Relaxed structures from a DFT study of interstitial O near the interface of SiO2 on Si3N4

They can include metastable forms and reference structures, such as a clean host or a free molecule. Learned potentials proposed many of the starting structures, and made any amorphous part.

A periodic cell (H11N81O76Si97, charge +1, net moment 1 μB), relaxed in r2SCAN:
265
Lattice="11.3 0 0 0 11.3 0 0.0291 0.0511 25.4063" pbc="T T T"
O 8.491 6.306 0.087
Si 0.919 7.898 0.069
O 6.127 10.077 0.081
Si 6.8 8.597 0.214
Si 3.143 9.686 0.321
O 10.497 10.559 0.28
N 10.57 7.844 0.39
N 1.594 6.403 0.566
Si 9.6 2.201 0.714
O 4.939 5.886 0.804
N 4.088 8.313 0.87
N 1.592 9.257 0.89
Si 6.071 4.747 1.023
Si 1.177 1.943 1.124
N 3.701 11.119 1.093
N 8.232 3.021 1.216
Si 9.659 6.609 1.171
O 11.037 2.946 1.277
O 10.339 5.145 1.338
Si 5.43 10.873 1.256
Si 3.468 3.809 1.363
N 6.219 0.981 1.595
O 2.583 2.48 1.651
N 5.076 3.459 1.683
N 9.235 0.813 1.799
N 6.558 7.945 1.814
Si 10.592 11.05 1.852
Si 7.726 1.527 2.043
N 0.673 0.768 2.199
Si 1.767 6.269 2.232
N 2.787 4.927 2.448
N 7.076 5.237 2.361
Si 4.981 8.401 2.397
Si 10.852 4.165 2.635
Si 1.318 9.277 2.597
Si 5.489 2.12 2.702
Si 7.974 3.837 2.736
N 9.067 7.097 2.786
N 5.159 10.042 2.804
Si 7.326 6.883 2.913
H 10.271 8.959 2.884
N 10.949 9.715 2.853
Si 3.737 11.039 2.896
N 0.31 5.708 3.199
N 1.775 7.724 3.152
N 7.045 2.497 3.377
H 3.92 6.619 3.46
N 2.369 10.263 3.535
N 4.28 1.28 3.638
N 0.831 3.298 3.556
N 9.483 3.744 3.561
N 4.441 7.44 3.741
Si 0.715 1.596 3.833
Si 2.223 4.224 3.923
H 9.701 1.714 4.038
N 11.281 6.402 4.314
N 10.468 1.188 4.424
Si 9.627 6.75 4.398
N 6.878 7.269 4.586
N 2.285 5.654 4.836
Si 1.557 7.141 4.785
N 1.951 1.137 4.958
N 3.309 3.524 5.049
N 8.586 5.495 5.044
Si 3.513 1.871 5.133
H 7.458 2.502 5.164
Si 5.307 7.177 5.206
Si 1.944 10.711 5.152
Si 9.201 3.945 5.303
N 0.38 10.342 5.679
Si 10.323 0.244 5.779
N 9.323 7.732 5.799
N 8.145 2.728 5.895
Si 7.878 6.74 5.908
Si 3.305 4.987 5.995
N 4.882 5.637 6.028
H 11.292 4.559 6.177
N 3.18 10.145 6.226
N 1.983 7.767 6.304
N 8.964 10.628 6.262
H 5.644 10.681 6.384
N 10.408 4.159 6.463
N 5.168 8.257 6.585
N 4.235 1.54 6.673
Si 3.481 8.559 6.88
Si 9.348 9.032 6.876
Si 4.381 11.143 6.95
N 10.796 0.822 7.29
N 2.34 5.198 7.431
Si 5.843 5.226 7.432
N 7.083 6.483 7.377
Si 0.402 10.601 7.389
Si 7.553 2.474 7.49
N 6.133 3.512 7.614
Si 1.929 6.819 7.82
N 7.788 9.111 7.763
Si 8.052 10.861 7.754
N 6.875 0.853 7.892
Si 6.436 8.082 7.879
N 10.801 9.248 7.947
N 1.692 0.175 8.126
Si 4.741 2.541 8.09
Si 10.363 3.778 8.124
N 0.684 3.131 8.22
Si 0.6 1.47 8.386
N 9.017 2.72 8.43
N 3.28 7.7 8.388
Si 2.021 4.053 8.655
N 4.29 10.83 8.675
N 3.342 3.093 8.887
N 4.99 5.513 8.866
N 0.667 6.969 8.976
Si 5.739 0.361 9.227
N 8.957 11.169 9.176
Si 0.277 8.61 9.322
Si 2.657 10.957 9.429
N 10.287 4.873 9.455
Si 4.401 6.984 9.484
N 5.733 8.099 9.489
Si 9.467 1.485 9.56
H 5.358 4.94 9.62
N 5.166 1.847 9.704
N 11.151 1.283 9.947
H 9.402 4.853 9.943
N 1.731 9.553 9.87
N 1.735 4.803 10.181
Si 0.281 5.729 10.19
N 6.547 10.631 10.274
Si 3.634 2.287 10.423
N 2.474 0.987 10.649
Si 8.125 11.185 10.666
N 8.491 1.598 10.947
N 10.931 8.698 10.903
Si 5.938 9.132 10.851
H 8.825 7.057 11.023
N 3.913 6.473 11.054
Si 0.693 0.875 11.365
Si 2.958 5.008 11.367
Si 1.208 9.224 11.473
N 3.704 3.465 11.718
N 11.186 6.244 11.82
Si 9.995 7.543 11.768
O 7.104 8.755 11.946
N 4.516 9.176 11.893
N 8.753 10.785 12.233
Si 3.797 7.644 12.319
N 0.985 10.696 12.27
N 2.066 8.01 12.386
Si 9.118 1.206 12.475
N 10.824 1.622 12.577
O 2.251 5.409 12.784
O 5.618 4.753 12.943
Si 1.173 6.612 12.926
Si 7.482 9.97 13.007
N 6.124 11.086 13.012
Si 4.547 3.546 13.272
N 9.633 8.156 13.327
Si 4.648 10.262 13.296
H 10.224 8.954 13.544
O 3.301 11.151 13.497
O 8.062 1.676 13.642
O 5.426 2.253 13.606
N 4.663 7.068 13.765
Si 1.74 10.775 13.795
Si 6.539 1.166 13.946
Si 6.015 5.975 13.929
O 7.463 6.765 13.909
Si 0.13 1.907 14.131
O 1.179 3.124 14.213
O 0.856 6.898 14.502
Si 8.421 7.958 14.526
O 0.955 0.596 14.616
O 3.608 3.75 14.623
O 1.554 9.445 14.661
N 7.595 9.471 14.654
N 4.871 9.569 14.883
O 10.236 2.155 15.172
O 6.182 5.172 15.339
Si 4.528 7.946 15.252
Si 2.248 3.322 15.431
O 6.428 0.553 15.46
Si 1.542 8.043 15.451
Si 6.3 10.217 15.632
O 3.059 7.66 15.851
O 9.107 7.795 15.976
O 2.407 1.907 16.264
O 5.65 7.43 16.334
O 1.549 4.412 16.462
Si 6.328 5.988 16.724
Si 10.205 2.02 16.777
O 10.514 5.832 16.805
O 0.786 8.274 16.852
O 8.704 1.632 17.166
Si 9.297 6.801 17.231
O 6.122 10.007 17.242
O 0.04 0.985 17.257
O 7.83 6.094 17.329
Si 1.647 0.932 17.376
Si 0.21 4.696 17.378
O 10.574 3.4 17.49
O 1.921 10.608 17.489
O 5.457 5.173 17.773
Si 1.126 9.3 18.074
O 4.621 2.857 18.452
Si 7.936 1.839 18.564
Si 5.782 10.826 18.607
O 6.802 0.743 18.71
O 2.192 1.614 18.747
O 7.229 3.297 18.67
O 9.645 7.51 18.662
O 10.982 9.757 18.665
O 4.33 0.227 18.76
Si 5.754 3.966 18.789
O 0.558 5.105 18.89
Si 3.752 1.69 19.167
O 1.936 8.446 19.217
Si 9.918 8.873 19.513
O 9.022 1.522 19.717
O 8.486 9.567 19.776
O 5.958 9.884 19.922
O 3.603 6.514 20.105
O 5.647 4.702 20.224
Si 0.599 4.984 20.494
Si 2.326 7.466 20.462
O 3.786 2.127 20.728
O 1.667 3.806 20.802
Si 7.29 9.865 20.843
O 1.129 6.459 20.949
Si 4.634 5.662 21.038
O 10.582 8.793 21.006
Si 8.909 1.011 21.247
O 10.482 4.577 21.24
O 7.615 11.336 21.492
O 10.195 0.103 21.64
Si 2.994 3.266 21.552
O 2.752 8.385 21.744
O 5.423 6.736 21.926
O 3.837 4.589 21.965
O 7.14 8.748 22.012
O 8.835 2.424 22.055
Si 10.773 9.972 22.122
Si 9.897 3.602 22.43
O 1.04 10.217 22.463
Si 6.584 7.429 22.784
O 2.544 2.532 22.908
O 11.159 2.75 22.958
O 7.76 6.326 22.98
Si 2.096 9.12 23.011
O 10.013 9.429 23.445
Si 1.244 3.01 23.699
O 9.225 4.395 23.694
O 1.264 4.675 23.864
O 1.213 8.053 23.885
O 3.489 6.56 24.133
O 3.16 9.748 24.081
Si 8.071 5.385 24.263
N 6.024 7.736 24.387
H 9.832 1.862 24.738
Si 2.369 5.514 24.714
O 1.217 1.96 24.946
O 6.771 4.641 24.931
Si 9.871 9.279 25.033
O 3.216 4.244 25.248
Si 4.621 7.144 25.167
O 8.34 9.058 25.367

A periodic cell (H11N81O76Si97), relaxed in r2SCAN:
265
Lattice="11.3 0 0 0 11.3 0 0.0291 0.0511 25.4063" pbc="T T T"
O 6.344 10.129 0.136
Si 6.834 8.579 0.215
O 8.999 5.931 0.327
Si 3.213 9.848 0.337
O 10.394 10.541 0.305
Si 1.116 8.082 0.46
Si 9.654 2.308 0.626
N 10.737 7.879 0.551
O 11.187 2.871 0.744
O 4.936 5.905 0.809
N 4.124 8.395 0.773
Si 1.188 1.85 0.929
N 1.646 9.624 0.999
Si 6.102 4.811 1.09
N 3.879 11.206 1.113
Si 3.55 3.574 1.168
N 8.37 3.182 1.297
Si 5.586 10.91 1.3
Si 9.978 6.605 1.43
O 2.64 2.278 1.48
Si 1.419 5.611 1.516
N 6.341 1.031 1.663
N 5.138 3.463 1.702
N 9.28 0.949 1.765
N 6.571 7.945 1.801
Si 10.553 11.159 1.836
N 1.756 7.211 1.855
N 11.09 5.373 1.963
Si 7.823 1.671 2.064
N 2.675 4.664 2.115
N 0.644 0.873 2.198
Si 4.982 8.426 2.343
N 7.084 5.303 2.437
Si 1.266 9.551 2.687
Si 5.58 2.163 2.754
Si 8.06 3.949 2.812
N 5.237 10.049 2.811
Si 7.361 6.947 2.944
N 9.12 7.108 2.903
N 10.892 9.935 2.938
Si 3.836 11.083 2.912
H 10.289 9.126 3.024
N 1.361 7.885 3.119
N 7.125 2.591 3.415
H 3.599 6.889 3.435
Si 10.969 4.624 3.491
N 2.444 10.367 3.597
N 4.363 1.309 3.669
N 0.876 3.441 3.713
Si 2.398 4.235 3.729
N 4.355 7.521 3.662
Si 0.695 1.723 3.807
N 9.483 3.873 3.787
H 9.728 1.953 4.122
N 10.456 1.337 4.453
N 2.428 5.724 4.522
Si 9.645 6.745 4.537
N 11.164 6.034 4.607
Si 1.34 6.987 4.618
N 6.8 7.418 4.564
N 1.948 1.249 4.938
N 3.444 3.587 4.921
Si 3.531 1.931 5.107
N 8.419 5.59 5.128
Si 5.212 7.264 5.129
H 7.424 2.477 5.223
Si 1.913 10.835 5.172
Si 9.009 4.059 5.486
N 0.337 10.479 5.683
Si 10.273 0.363 5.782
Si 3.264 5.06 5.845
N 9.247 7.818 5.838
Si 7.758 6.889 5.911
N 8.062 2.735 5.985
N 4.823 5.726 5.986
N 1.866 7.71 6.143
N 3.062 10.198 6.287
N 8.912 10.724 6.273
H 10.839 5.048 6.395
H 5.55 10.725 6.412
N 5.046 8.33 6.529
N 4.173 1.588 6.685
N 10.154 4.357 6.677
Si 3.337 8.56 6.773
Si 9.276 9.121 6.888
Si 4.288 11.182 6.983
N 10.713 0.899 7.328
N 2.235 5.191 7.274
Si 5.748 5.318 7.402
N 6.965 6.598 7.382
Si 0.336 10.688 7.392
Si 7.453 2.533 7.57
N 6.046 3.594 7.639
Si 1.802 6.819 7.68
N 7.676 9.203 7.74
Si 6.301 8.182 7.837
Si 7.972 10.938 7.751
N 6.788 0.912 7.932
N 10.747 9.322 7.944
Si 4.664 2.6 8.086
N 1.613 0.251 8.162
N 0.569 3.199 8.277
Si 10.235 3.837 8.263
N 3.135 7.711 8.29
Si 0.516 1.539 8.424
N 8.909 2.758 8.532
Si 1.952 4.108 8.583
N 4.213 10.894 8.708
N 4.856 5.58 8.822
N 3.247 3.123 8.87
N 0.563 6.977 8.899
N 8.87 11.201 9.194
Si 5.656 0.42 9.253
Si 0.234 8.629 9.284
Si 4.263 7.055 9.423
N 5.582 8.189 9.447
Si 2.588 10.999 9.439
Si 9.392 1.501 9.606
N 10.208 4.898 9.606
H 5.245 5.026 9.577
N 5.089 1.913 9.712
N 1.694 9.568 9.864
N 11.077 1.312 9.99
N 1.72 4.888 10.122
H 9.384 4.84 10.186
Si 0.247 5.778 10.186
N 6.455 10.682 10.306
Si 3.547 2.332 10.411
N 2.406 1.019 10.681
Si 8.044 11.203 10.683
Si 5.847 9.168 10.836
N 10.898 8.704 10.876
N 8.422 1.604 11.002
N 3.852 6.529 11.024
H 8.79 7.064 11.031
Si 2.919 5.053 11.335
Si 0.64 0.885 11.39
Si 1.167 9.232 11.461
N 3.65 3.504 11.707
N 11.169 6.276 11.829
Si 9.969 7.558 11.754
O 7.028 8.756 11.914
N 4.453 9.204 11.914
N 8.697 10.768 12.235
Si 3.756 7.664 12.316
N 0.938 10.69 12.284
N 2.026 8.038 12.411
Si 9.068 1.183 12.508
N 10.768 1.609 12.617
O 2.222 5.432 12.769
O 5.596 4.749 12.917
Si 1.144 6.632 12.94
Si 7.429 9.944 12.996
N 6.08 11.073 13.045
Si 4.516 3.548 13.25
N 9.617 8.174 13.311
Si 4.598 10.26 13.328
H 10.177 8.998 13.509
O 5.401 2.252 13.586
O 3.24 11.126 13.556
O 8.035 1.644 13.699
N 4.657 7.067 13.745
Si 1.676 10.737 13.821
Si 6.005 5.969 13.901
O 7.46 6.752 13.891
Si 6.498 1.155 13.97
Si 0.098 1.884 14.158
O 1.198 3.059 14.201
O 0.836 6.877 14.527
Si 8.424 7.942 14.513
O 0.874 0.546 14.646
O 3.597 3.735 14.622
N 7.578 9.442 14.641
O 1.488 9.422 14.718
N 4.852 9.552 14.908
O 10.254 2.193 15.237
Si 4.524 7.921 15.245
O 6.176 5.154 15.306
Si 2.255 3.252 15.431
O 6.387 0.534 15.484
Si 1.529 8.007 15.487
Si 6.302 10.188 15.625
O 3.058 7.624 15.834
O 9.146 7.751 15.947
O 2.431 1.814 16.23
O 5.642 7.392 16.326
O 1.538 4.309 16.488
Si 6.34 5.957 16.697
Si 10.245 1.968 16.833
O 10.517 5.743 16.802
O 0.848 8.176 16.938
O 8.755 1.519 17.198
Si 9.322 6.752 17.206
O 6.23 9.926 17.231
O 0.087 0.924 17.275
O 7.846 6.065 17.286
Si 1.693 0.842 17.369
Si 0.216 4.63 17.422
O 1.956 10.516 17.531
O 10.591 3.327 17.602
O 5.51 5.127 17.765
O 4.717 2.752 18.236
Si 1.21 9.196 18.165
O 4.393 0.116 18.642
Si 7.986 1.746 18.592
O 7.292 3.215 18.648
O 9.671 7.451 18.64
Si 5.854 10.726 18.593
O 6.838 0.667 18.747
O 2.289 1.54 18.71
Si 5.801 3.866 18.718
O 11.067 9.66 18.754
O 0.571 5.101 18.916
Si 3.876 1.607 19.022
O 2.035 8.353 19.324
Si 9.956 8.778 19.544
O 9.065 1.407 19.744
O 8.529 9.492 19.774
O 5.998 9.785 19.909
O 5.637 4.522 20.18
O 3.749 6.468 20.312
Si 0.727 4.866 20.509
O 4.046 2.089 20.552
O 1.867 3.715 20.622
Si 2.427 7.389 20.604
Si 7.326 9.755 20.846
O 1.251 6.327 21.026
O 10.58 8.645 21.049
Si 4.763 5.485 21.133
Si 8.939 0.887 21.276
O 10.655 4.386 21.292
Si 3.117 3.075 21.43
O 7.631 11.225 21.506
O 10.202 11.246 21.668
O 2.781 8.298 21.911
O 3.943 4.37 22.024
O 5.731 6.391 22.029
O 7.19 8.604 21.976
O 8.876 2.314 22.06
Si 10.787 9.821 22.175
O 2.568 2.039 22.535
Si 9.998 3.428 22.469
O 1.044 10.073 22.524
Si 6.748 7.314 22.876
O 11.189 2.459 22.971
Si 2.167 9.107 23.174
O 8.053 6.425 23.258
O 1.636 4.211 23.417
Si 1.393 2.561 23.492
O 10.078 9.268 23.506
O 9.327 4.272 23.694
O 3.628 6.404 24.036
O 3.226 9.939 24.091
Si 2.652 5.115 24.302
O 1.498 8.091 24.266
Si 8.323 5.328 24.432
N 6.04 7.743 24.378
H 9.432 1.859 24.687
O 1.511 1.579 24.778
O 3.549 3.963 25.003
O 6.9 4.764 25.029
Si 4.628 7.133 25.139
Si 9.933 9.17 25.105
O 1.542 5.719 25.324
O 8.417 8.743 25.341

A periodic cell (H11N81O76Si97, charge +2), relaxed in r2SCAN:
265
Lattice="11.3 0 0 0 11.3 0 0.0291 0.0511 25.4063" pbc="T T T"
O 8.49 6.301 0.098
Si 0.921 7.897 0.066
O 6.129 10.074 0.082
Si 6.804 8.594 0.213
Si 3.144 9.685 0.316
O 10.503 10.557 0.274
N 10.573 7.845 0.396
N 1.601 6.401 0.568
Si 9.606 2.199 0.703
O 4.937 5.891 0.815
N 4.09 8.314 0.873
N 1.594 9.255 0.892
Si 6.069 4.751 1.022
Si 1.185 1.939 1.116
N 3.7 11.12 1.095
N 8.238 3.018 1.207
Si 9.663 6.611 1.17
O 11.042 2.947 1.275
O 10.349 5.149 1.338
Si 5.43 10.871 1.251
Si 3.473 3.811 1.368
N 6.218 0.98 1.59
O 2.579 2.488 1.664
N 5.078 3.461 1.691
N 9.242 0.814 1.799
N 6.562 7.945 1.822
Si 10.596 11.045 1.84
Si 7.728 1.522 2.03
N 0.673 0.769 2.198
Si 1.774 6.273 2.229
N 7.076 5.232 2.365
Si 4.983 8.403 2.396
N 2.797 4.932 2.465
Si 10.857 4.158 2.622
Si 1.319 9.279 2.593
Si 5.494 2.118 2.701
Si 7.975 3.831 2.723
N 9.072 7.079 2.802
N 5.161 10.043 2.805
Si 7.33 6.877 2.909
H 10.273 8.96 2.881
N 10.95 9.717 2.856
Si 3.74 11.038 2.892
N 0.321 5.699 3.191
N 1.776 7.725 3.156
N 7.054 2.491 3.372
H 3.951 6.602 3.446
N 2.371 10.262 3.534
N 4.282 1.28 3.638
N 0.827 3.296 3.562
N 9.486 3.754 3.552
N 4.443 7.437 3.745
Si 0.715 1.59 3.826
Si 2.215 4.218 3.924
H 9.684 1.611 3.959
N 11.29 6.373 4.301
N 10.47 1.198 4.431
Si 9.628 6.728 4.412
N 6.889 7.238 4.596
Si 1.559 7.148 4.78
N 2.26 5.645 4.855
N 1.948 1.137 4.96
Si 3.515 1.868 5.127
N 3.304 3.523 5.053
N 8.601 5.47 5.095
Si 1.948 10.711 5.147
H 7.47 2.477 5.151
Si 5.31 7.168 5.206
Si 9.211 3.906 5.284
N 0.384 10.337 5.681
Si 10.322 0.233 5.769
N 9.334 7.713 5.813
N 8.15 2.703 5.889
Si 7.881 6.726 5.928
Si 3.308 4.981 5.997
N 4.88 5.636 6.034
H 0.067 4.415 6.148
N 3.182 10.146 6.226
N 1.984 7.768 6.302
N 8.966 10.616 6.257
N 10.439 4.144 6.443
H 5.647 10.672 6.395
N 5.171 8.248 6.586
N 4.239 1.539 6.67
Si 3.483 8.563 6.878
Si 9.352 9.024 6.88
Si 4.382 11.143 6.952
N 10.792 0.822 7.278
N 2.339 5.198 7.432
Si 5.841 5.223 7.441
N 7.081 6.478 7.392
Si 0.404 10.599 7.387
Si 7.547 2.472 7.48
N 6.13 3.509 7.61
Si 8.053 10.856 7.747
Si 1.926 6.826 7.819
N 7.793 9.107 7.765
N 6.882 0.851 7.895
Si 6.439 8.079 7.891
N 10.797 9.253 7.952
N 1.69 0.183 8.121
Si 4.736 2.538 8.087
Si 10.351 3.802 8.128
N 0.666 3.143 8.221
Si 0.592 1.47 8.376
N 9.016 2.734 8.42
N 3.282 7.703 8.386
Si 2.02 4.061 8.661
N 4.287 10.833 8.676
N 3.331 3.086 8.882
N 4.982 5.509 8.87
N 0.667 6.976 8.974
Si 5.736 0.36 9.231
N 8.959 11.185 9.17
Si 0.276 8.615 9.326
N 10.276 4.897 9.447
Si 2.655 10.964 9.428
Si 4.402 6.985 9.492
N 5.734 8.098 9.493
Si 9.461 1.503 9.562
H 5.342 4.935 9.626
N 5.162 1.849 9.699
N 11.148 1.294 9.938
H 9.383 4.907 9.922
N 1.73 9.558 9.864
N 1.728 4.805 10.181
Si 0.279 5.743 10.194
N 6.554 10.629 10.265
Si 3.633 2.293 10.428
N 2.466 0.996 10.643
Si 8.124 11.192 10.672
N 8.485 1.607 10.943
N 10.934 8.703 10.906
Si 5.942 9.133 10.859
H 8.824 7.069 11.02
N 3.906 6.476 11.055
Si 0.689 0.884 11.371
Si 2.955 5.011 11.374
Si 1.213 9.226 11.476
N 3.7 3.47 11.716
N 11.184 6.255 11.817
Si 9.988 7.553 11.776
O 7.114 8.763 11.943
N 4.518 9.178 11.89
N 8.755 10.796 12.232
Si 3.799 7.648 12.325
N 0.991 10.703 12.262
N 2.067 8.012 12.381
Si 9.116 1.218 12.478
N 10.825 1.633 12.569
O 2.242 5.411 12.785
O 5.61 4.759 12.941
Si 1.171 6.619 12.933
Si 7.486 9.974 13.013
N 6.127 11.09 13.004
Si 4.545 3.55 13.279
N 9.628 8.164 13.331
Si 4.652 10.265 13.298
O 3.302 11.153 13.487
O 8.056 1.688 13.634
O 5.42 2.253 13.595
H 10.239 8.941 13.569
N 4.661 7.073 13.764
Si 1.744 10.781 13.797
Si 6.536 1.171 13.945
Si 6.014 5.978 13.932
O 7.458 6.772 13.903
Si 0.127 1.915 14.133
O 1.173 3.132 14.215
O 0.851 6.909 14.502
Si 8.416 7.959 14.533
O 0.953 0.601 14.605
O 3.602 3.754 14.621
O 1.554 9.447 14.651
N 7.593 9.475 14.656
N 4.873 9.572 14.881
O 10.223 2.145 15.164
O 6.181 5.173 15.338
Si 4.527 7.949 15.257
Si 2.244 3.326 15.437
O 6.425 0.557 15.455
Si 1.538 8.051 15.457
Si 6.299 10.222 15.64
O 3.056 7.665 15.849
O 9.107 7.799 15.977
O 2.402 1.907 16.259
O 5.654 7.431 16.329
O 1.548 4.418 16.463
Si 6.33 5.988 16.727
Si 10.197 2.02 16.773
O 10.521 5.844 16.805
O 0.781 8.286 16.851
O 8.698 1.63 17.167
Si 9.299 6.805 17.235
O 6.116 10.012 17.245
O 0.038 0.992 17.251
O 7.832 6.095 17.325
Si 1.644 0.938 17.38
Si 0.207 4.7 17.378
O 10.563 3.408 17.47
O 1.918 10.614 17.489
O 5.456 5.176 17.773
Si 1.123 9.308 18.079
O 4.619 2.86 18.448
Si 7.932 1.841 18.567
Si 5.777 10.83 18.614
O 6.798 0.745 18.713
O 2.189 1.623 18.747
O 7.227 3.299 18.67
O 9.643 7.516 18.664
O 10.977 9.765 18.667
O 4.324 0.23 18.761
Si 5.752 3.968 18.789
O 0.551 5.095 18.893
Si 3.75 1.695 19.166
O 1.933 8.449 19.216
Si 9.914 8.879 19.515
O 9.019 1.526 19.721
O 8.482 9.571 19.782
O 5.953 9.885 19.926
O 3.604 6.519 20.106
O 5.643 4.702 20.225
Si 0.595 4.984 20.497
Si 2.324 7.468 20.459
O 3.787 2.132 20.727
O 1.662 3.806 20.812
Si 7.286 9.87 20.846
O 1.128 6.46 20.947
Si 4.633 5.663 21.038
O 10.582 8.796 21.007
O 10.479 4.58 21.25
Si 8.902 1.014 21.25
O 7.609 11.34 21.496
O 10.188 0.107 21.649
Si 2.995 3.269 21.551
O 2.748 8.388 21.742
O 5.423 6.733 21.933
O 3.833 4.594 21.968
O 7.137 8.752 22.017
O 8.83 2.427 22.061
Si 10.767 9.974 22.122
Si 9.893 3.602 22.431
O 1.032 10.22 22.475
Si 6.586 7.429 22.781
O 2.549 2.533 22.91
O 11.154 2.747 22.966
O 7.766 6.33 22.985
Si 2.093 9.121 23.007
O 10.006 9.42 23.443
Si 1.244 3.006 23.691
O 9.226 4.392 23.706
O 1.265 4.67 23.871
O 1.215 8.049 23.886
O 3.493 6.559 24.136
O 3.16 9.746 24.082
Si 8.072 5.385 24.263
N 6.03 7.731 24.392
H 9.843 1.853 24.73
Si 2.373 5.51 24.708
O 1.224 1.954 24.944
O 6.77 4.644 24.936
Si 9.872 9.276 25.029
Si 4.624 7.144 25.167
O 3.221 4.246 25.256
O 8.347 9.058 25.393
